DFT results

Calculations on Hf3Al2B4 in R32 with PBEsol (remark: doubtful: the cell and its end members may not have kept one structure) yield a formation energy referenced to the P6/mmm phases of HfB2 and HfAl2 of 293.1 meV/atom.
Calculations on Hf3Al5B in R32 with HSE06 (remark: doubtful: the cell and its end members may not have kept one structure) yield a formation energy referenced to the P6/mmm phases of HfB2 and HfAl2 of 262.0 meV/atom.